First-principles data

Calculations on orthorhombic Al2PtSr (space group Cmcm, No. 63) with r2SCAN yield a quadrupole coupling size (Al) of 11.5 MHz and a highest NQR line (Al) of 3.45 MHz. With r2SCAN+rVV10, we obtain for La4Bi2AsS (space group Imma) an absorption of a small sphere in water (400 to 700 nm) of 11 μm²/μm³ and an absorption of a small sphere in water (700 to 1350 nm) of 4.8 μm²/μm³. With r2SCAN+rVV10, we obtain for C3H7MgNO7 (space group P212121) a nearest neighbours (H–O) of 1.00 Å, a nearest neighbours (N–H) of 1.04 Å, a nearest neighbours (H–C) of 1.10 Å, a nearest neighbours (C–O) of 1.25 Å and a nearest neighbours (Mg–O) of 2.04 Å. With r2SCAN, we obtain for PaSnN (space group P4/nmm) a reflectance (450 nm) of 53 %, a reflectance (550 nm) of 54 %, a reflectance (633 nm) of 53 % and a reflectance (650 nm) of 53 %. Calculations on monoclinic Na3O6RhZn2 (space group C2/m, No. 12) with r2SCAN yield a volume of 10.7 Å³ per atom. With r2SCAN, we obtain for AgIrF7 (space group Pnma) a density of 4.96 g/cm³. Calculations on trigonal LiS6Ti3 (space group P-3m1, No. 164) with r2SCAN+rVV10 yield a bulk modulus of 50 GPa. With r2SCAN, we obtain for TiVMoCo (space group F-43m) an electrons per atom (filled shells, Ti 3d) of 2.9, a band centre from the Fermi level (filled shells, Ti 3d) of -2.13 eV, an electrons per atom (filled shells, V 3d) of 3.8, a band centre from the Fermi level (filled shells, V 3d) of -2.01 eV, an electrons per atom (filled shells, Mo 4d) of 5.6 and a band centre from the Fermi level (filled shells, Mo 4d) of -2.20 eV.